{"formula": "bixbyite In2O3", "sg": "Ia-3", "case": "B on In's site, on the 24d site with 6 O neighbours at a mean 2.19 Å", "xc": "r2SCAN with HSE06 band edges", "remark": "the carriers may be the host's own; a charge may not be stable; a further charge may be stable", "highest stable charge [e]": 3}
{"formula": "hafnium dioxide (HfO₂)", "sg": "Pca2₁", "case": "Pd_Hf center", "xc": "r2SCAN with HSE06 band edges", "remark": "a further charge may be stable", "highest stable charge [e]": 1}
{"formula": "atomic fluorine adsorbed on suspended monolayer 2H-WSe₂ subjected to 2% equibiaxial tension", "xc": "DFT-HSE06", "highest stable charge [e]": 1, "lowest stable charge [e]": -1}
{"formula": "ordered Mg₀.₅Zn₀.₅O", "sg": "Pmc2₁", "case": "Fᵢ center, alloy with an ordered atomic arrangement", "xc": "r2SCAN with HSE06 band edges", "remark": "a lower state may be missing; the guest may have taken a host atom's site", "highest stable charge [e]": 1}